DFT results

| formula | space group | system | method | remark | result |
|---|---|---|---|---|---|
| Sc4Pd3Si (scandium palladium silicide) | Im-3m, cubic | - | r²SCAN | - | volume 17.9 Å³/atom |
| Ba3Sn2Te6 (barium tin telluride) | R-3c, rhombohedral | (10-14) facet | r²SCAN | - | surface energy 0.29 J/m2 |
| WSiO5 | I4/m | - | r2SCAN+rVV10 | - | energy of formation -2.55 eV/atom |
| Si3C2N6 | R-3c, rhombohedral | - | HSE | - | net moment 0.00 μB/atom |
| BaCaH4 (barium calcium hydride) | P4/nmm, tetragonal | - | HSEsol | - | net moment 0.00 μB/atom |
| HgMnTeO6 | P312 | (0001) surface, on: anion | r2SCAN+U | - | adsorption energy of H on an anion -1.18 eV |
| Eu2MoO6 | C2/c | - | GGA-PBEsol | - | energy to lift an f electron into the empty bands, in the Hubbard-I limit 7.9 eV |
| Nb2Cr3Ni7P11S2 | P3m1, trigonal | - | r²SCAN | - | energy of formation -0.58 eV/atom |
| Ca3GeS4 | Pmmn | - | HSE | - | calculated least direct gap 3.04 eV; density 2.93 g/cm³ |
| Na14Cd3Sb4O20 | P1, triclinic | - | r²SCAN | - | voltage for the loosest Na atom 1.71 V; volume that the loosest Na atom takes up 11.5 Å³; binding energy of the loosest Na atom 1.71 eV; voltage at which the first Na leaves 1.71 V |
| LaTi6N9 (lanthanum titanium nitride) | P-31m, trigonal | - | r²SCAN | - | net moment 0.00 μB/atom |
| intermetallic TaPt12Sn3 | R-3m, rhombohedral | - | r²SCAN | - | energy of formation -0.46 eV/atom |
| MgBeF4 (magnesium beryllium fluoride) | I41/a, tetragonal | - | r²SCAN | - | bulk modulus 100 GPa |
| NdSm2Ta3O12 (neodymium samarium tantalum oxide) | C2/c, monoclinic | - | r²SCAN | 4f moments left out | net moment 0.00 μB/atom |
| Mg2HfSn2Se8 | C2/m | (001) surface | r2SCAN+rVV10 | - | surface energy 0.40 J/m2 |
| LaY35UMo5O72 | P1 | - | r²SCAN | - | volume 13.7 Å³/atom |
| Ca3C18F2 | Cm, monoclinic | - | r2SCAN+rVV10 | - | density 2.66 g/cm³; energy above competing phases 70 meV/atom; cohesive energy 6.95 eV/atom; states at Fermi level 0.20 per eV per atom |
| NiTi11O24 (nickel titanium oxide) | C2/m, monoclinic | (101) facet | r2SCAN+U | - | adsorption energy of H on an anion -2.86 eV |
| Be2BPN4 | Pc | - | r²SCAN | - | energy of formation -1.19 eV/atom |
| intermetallic Co3Ga4 | Amm2, orthorhombic | treated as non-magnetic | r²SCAN | - | density 8.61 g/cm³; cohesive energy 3.78 eV/atom; states at Fermi level 0.395 per eV per atom |
| zinc-blende ZnTe | - | hydrogen at an interstitial site | the study of a defect (r2SCAN, against HSE06's band edges) | - | defect's formation energy in mid-gap, under the growth that favours it 2.28 eV |
| MoTe | P63/m | - | r²SCAN | - | bulk modulus 19 GPa |
| NiPdSi2 (nickel palladium silicide) | P21/m, monoclinic | - | r²SCAN | - | density 6.86 g/cm³; energy above competing phases 38 meV/atom; cohesive energy 4.99 eV/atom; states at Fermi level 0.32 per eV per atom |
| Rb2V3O8 | P4bm | - | r²SCAN | - | bulk modulus 42 GPa |
| intermetallic Y3Ni | Pnma, orthorhombic | hydrogen at an interstitial site | r²SCAN | - | binding energy of one added H atom 0.98 eV; volume that one added H atom takes up 2.0 Å³; change of the cell's net moment with one H atom added -1.04 μB |
| Be2GeSiN4 | Pmn21, orthorhombic | - | r²SCAN | - | shear modulus 171 GPa; Young's modulus 408 GPa |
| BaY2Te4 (barium yttrium telluride) | I-42d, tetragonal | - | r2SCAN+rVV10 | - | net moment 0.00 μB/atom |
| KLiBa2B12Se2 | Imm2 | - | r²SCAN | - | energy of formation -0.65 eV/atom |
| BaRh2Se4 (barium rhodium selenide) | P21/m, monoclinic | (201) facet | r²SCAN | - | ionization energy 4.24 eV |
| Ti3SnC (titanium tin carbide) | Cmcm, orthorhombic | - | r²SCAN | - | bulk modulus 140 GPa |
| LaAg3AlTa3O12 | R-3c, rhombohedral | (10-14) facet | r²SCAN | may be polar | surface energy 1.38 J/m2 |
| MnAg3In2 | P-3m1 | - | r²SCAN | - | calculated band gap 0.00 eV |